With DFT-PBEsol, we obtain for the (010) surface of BaFe$_4$P$_4$Zr (space group C2/m, monoclinic) (5.7 Å thick film) (remark: doubtful) a work function of 3.3 eV. Calculations on the (110) surface of zinc-blende TiC (space group F-43m) (5.0 Å film) with DFT (LDA) yield a work function of 3.8 eV. Experiment gives TiC (Fm-3m) a work function of 3.7 eV ((110) face).